Calculated properties

ScNb11N20 in Pm by r2SCAN => ρ 5.39 g/cc, energy relative to the most stable decomposition products 109 meV atom⁻¹, cohesive energy (E_coh) 6.34 eV per atom, D(E_F) 0.44 per eV per atom
GaS in P-3c1 by rev-vdW-DF2 => ρ 3.72 g/cc, energy relative to the most stable decomposition products 13 meV atom⁻¹; vs expt.: GaS (hexagonal, P63/mmc): density = 3.75 g/cm³
Ca2SeS in P63/mmc by r2SCAN+rVV10 => ρ 3.25 g/cc, energy relative to the most stable decomposition products 41 meV atom⁻¹, cohesive energy (E_coh) 4.92 eV per atom
GaPt2Ge in Pmn21 by r2SCAN => ρ 13.71 g/cc, energy relative to the most stable decomposition products -20 meV atom⁻¹, cohesive energy (E_coh) 5.14 eV per atom, D(E_F) 0.21 per eV per atom
PdSc2Sb2 in R3m by r2SCAN+rVV10 => ρ 6.35 g/cc, cohesive energy (E_coh) 4.79 eV per atom, D(E_F) 0.223 per eV per atom
BiCu in Pmma by r2SCAN+rVV10 => ρ 10.43 g/cc, energy relative to the most stable decomposition products 80 meV atom⁻¹, cohesive energy (E_coh) 3.24 eV per atom, D(E_F) 0.29 per eV per atom
Bi8Rh5 in P2/m by r2SCAN+rVV10 => ρ 11.73 g/cc, energy relative to the most stable decomposition products 35 meV atom⁻¹, cohesive energy (E_coh) 4.00 eV per atom, D(E_F) 0.42 per eV per atom
Ba4Cu3Te3 in P-3m1 by r2SCAN => ρ 5.24 g/cc, energy relative to the most stable decomposition products 74 meV atom⁻¹, cohesive energy (E_coh) 3.87 eV per atom, D(E_F) 0.26 per eV per atom
NiZrGe in Pnma by r2SCAN+rVV10 => ρ 8.00 g/cc, energy relative to the most stable decomposition products 20 meV atom⁻¹, cohesive energy (E_coh) 5.82 eV per atom, D(E_F) 0.17 per eV per atom
Nb4Ta18CsS4 in P4/mmm by r2SCAN => ρ 12.20 g/cc, energy relative to the most stable decomposition products 9 meV atom⁻¹, cohesive energy (E_coh) 7.11 eV per atom, D(E_F) 0.82 per eV per atom
Cu5Pd5Ca2 in Pmmm by r2SCAN => ρ 7.94 g/cc, energy relative to the most stable decomposition products 15 meV atom⁻¹, cohesive energy (E_coh) 4.05 eV per atom, D(E_F) 0.32 per eV per atom
Al2RhSr in Cmcm by r2SCAN => ρ 4.60 g/cc, energy relative to the most stable decomposition products 31 meV atom⁻¹, cohesive energy (E_coh) 4.29 eV per atom, D(E_F) 0.49 per eV per atom
Al2Ir2Os4ZrHf2Si in P-3m1 by r2SCAN => ρ 15.17 g/cc, energy relative to the most stable decomposition products 95 meV atom⁻¹, cohesive energy (E_coh) 7.16 eV per atom
Zr2TiN4 in Fd-3m by r2SCAN => ρ 5.32 g/cc, energy relative to the most stable decomposition products 147 meV atom⁻¹, cohesive energy (E_coh) 6.66 eV per atom
Ni2RhSi6 in Cmmm by r2SCAN => ρ 5.32 g/cc, energy relative to the most stable decomposition products 211 meV atom⁻¹, cohesive energy (E_coh) 4.98 eV per atom, D(E_F) 0.18 per eV per atom
CdMgBa3Sb2Te2 in R3m by r2SCAN+rVV10 => ρ 5.24 g/cc, energy relative to the most stable decomposition products 6 meV atom⁻¹, cohesive energy (E_coh) 3.66 eV per atom